Calculations on S(OH)⁻ formation through loss of neutral OH in DEA to gaseous S(OH)$_{2}$ with r2SCAN-D4//ωB97X-D3(BJ) (remark: not checked against measurements) yield a thermochemical threshold energy at 0 K of 1.56 eV. With CCSD(T)//ωB97X-D3(BJ), we obtain for the gas-phase dissociative ionization e⁻ + n-C5H12 → nPr + C2H5⁺ + 2 e⁻ (parent molecule: pentane) a thermochemical threshold energy at 0 K of 11.82 eV. With CCSD(T)//ωB97X-D3(BJ), we obtain for the process P(O)H(g) + e⁻ → PO(g) + H⁺(g) + 2e⁻ (remark: not checked against measurements) a thermochemical threshold energy at 0 K of 16.39 eV. With B2GP-PLYP-D3(BJ)//ωB97X-D3(BJ), we obtain for the electron-impact fragmentation of CHClI$_{2}$ gas into the cation CHClI⁺ and the atomic anion I⁻ (remark: not checked against measurements) a thermochemical threshold energy at 0 K of 6.91 eV. With PBE0-D3(BJ)//ωB97X-D3(BJ), we obtain for the electron-impact fragmentation of SiH(NSi$_{2}$H$_{6}$) gas into the cation Si(NSi$_{2}$H$_{6}$)⁺ and the atomic anion H⁻ (remark: not checked against measurements) a thermochemical threshold energy at 0 K of 8.88 eV. Calculations on the gas-phase dissociative electron attachment e⁻ + Ir(hfac)(C2H4) → Ir(C2H4) + hfac⁻ (hfac: hexafluoroacetylacetonato) with PBE0-D3(BJ)//ωB97X-D3(BJ) (remark: not checked against measurements) yield a thermochemical threshold energy at 0 K of -0.01 eV. Calculations on the gas-phase dissociative electron attachment e⁻ + GaH2(NMe3) → GaH(NMe3) + H⁻ with r2SCAN-D4//ωB97X-D3(BJ) (remark: not checked against measurements) yield a thermochemical threshold energy at 0 K of 1.48 eV. With B2GP-PLYP-D3(BJ)//ωB97X-D3(BJ), we obtain for the gas-phase dissociative ionization e⁻ + ZrF3(NH2) → ZrF3⁺ + NH2 + 2 e⁻ (remark: not checked against measurements) a thermochemical threshold energy at 0 K of 12.30 eV. Calculations on the gas-phase dissociative ionization e⁻ + NbF2Cl → NbFCl + F⁺ + 2 e⁻ with PBE0-D3(BJ)//ωB97X-D3(BJ) (remark: not checked against measurements) yield a thermochemical threshold energy at 0 K of 23.20 eV. Calculations on the gas-phase dissociative ionization e⁻ + WF5(NEt2) → WF4(NEt2)⁺ + F + 2 e⁻ with PBE0-D3(BJ)//ωB97X-D3(BJ) (remark: not checked against measurements) yield a thermochemical threshold energy at 0 K of 11.89 eV. Calculations on the gas-phase dissociative electron attachment e⁻ + ScCl3(NHMe2) → ScCl2(NHMe2)⁻ + Cl with PBE0-D3(BJ)//ωB97X-D3(BJ) (remark: not checked against measurements; a ground state's spin is unsure) yield a thermochemical threshold energy at 0 K of 4.99 eV. Calculations on the gas-phase dissociative ionization e⁻ + InBr3(NCMe) → InBr2(NCMe)⁺ + Br + 2 e⁻ (NCMe: acetonitrile) with PBE0-D3(BJ)//ωB97X-D3(BJ) (remark: not checked against measurements) yield a thermochemical threshold energy at 0 K of 9.88 eV. With B2GP-PLYP-D3(BJ)//ωB97X-D3(BJ), we obtain for the gas-phase dissociative ionization e⁻ + ZnH(vinyl) → ZnH⁺ + C2H3 + 2 e⁻ (remark: not checked against measurements) a thermochemical threshold energy at 0 K of 11.32 eV. With PBE0-D3(BJ)//ωB97X-D3(BJ), we obtain for the gas-phase dissociative ionization e⁻ + TaCl(NMe2) → TaCl + NMe2⁺ + 2 e⁻ (remark: not checked against measurements; a ground state's spin is unsure; the ion is taken intact, though it has a lower isomer) a thermochemical threshold energy at 0 K of 12.99 eV. With B2GP-PLYP-D3(BJ)//ωB97X-D3(BJ), we obtain for the gas-phase dissociative electron attachment e⁻ + GaCl(NMe2)2 → Ga(NMe2)2 + Cl⁻ (remark: not checked against measurements) a thermochemical threshold energy at 0 K of 1.03 eV. With B2GP-PLYP-D3(BJ)//ωB97X-D3(BJ), we obtain for the electron-impact fragmentation of RuOBr gas into the cation RuO⁺ and the atomic anion Br⁻ (remark: not checked against measurements; a ground state's spin is unsure) a thermochemical threshold energy at 0 K of 8.31 eV. Calculations on the gas-phase dissociative electron attachment e⁻ + GeMe3(SiH3) → GeMe3⁻ + SiH3 with CCSD(T)//ωB97X-D3(BJ) (remark: not checked against measurements) yield a thermochemical threshold energy at 0 K of 1.92 eV. With B2GP-PLYP-D3(BJ)//ωB97X-D3(BJ), we obtain for the gas-phase electron-impact dissociative ionization PH$_{2}$(NH$_{2}$) + e⁻ → NH$_{2}$⁺ + PH$_{2}$ + 2e⁻ (remark: not checked against measurements) a thermochemical threshold energy at 0 K of 14.21 eV. With PBE0-D3(BJ)//ωB97X-D3(BJ), we obtain for the gas-phase dissociative electron attachment e⁻ + SH(NEt2) → S(NEt2) + H⁻ (remark: not checked against measurements) a thermochemical threshold energy at 0 K of 2.18 eV. With PBE0-D3(BJ)//ωB97X-D3(BJ), we obtain for TeO$_{2}$(OH)⁻ formation through loss of neutral OH in DEA to gaseous TeO$_{2}$(OH)$_{2}$ (remark: not checked against measurements) a thermochemical threshold energy at 0 K of -1.25 eV. Calculations on the reaction TaF$_{2}$Cl$_{3}$(g) + e⁻ → TaF$_{2}$Cl$_{2}$⁺(g) + Cl(g) + 2e⁻ with CCSD(T)//ωB97X-D3(BJ) (remark: not checked against measurements) yield a thermochemical threshold energy at 0 K of 11.37 eV. With PBE0-D3(BJ)//ωB97X-D3(BJ), we obtain for the gas-phase dissociative ionization e⁻ + As(vinyl)3 → As(vinyl)2⁺ + C2H3 + 2 e⁻ (remark: not checked against measurements) a thermochemical threshold energy at 0 K of 10.15 eV. With CCSD(T)//ωB97X-D3(BJ), we obtain for the gas-phase dissociative electron attachment e⁻ + MoSCl → MoS⁻ + Cl (remark: not checked against measurements; some of this molecule's thresholds have a large triples correction) a thermochemical threshold energy at 0 K of 2.97 eV. With PBE0-D3(BJ)//ωB97X-D3(BJ), we obtain for the gas-phase dissociative electron attachment e⁻ + HiPr-fmd → (CH3)2CHNCHNH⁻ + iPr (parent molecule: N,N'-diisopropylformamidine) (remark: not checked against measurements) a thermochemical threshold energy at 0 K of 1.49 eV.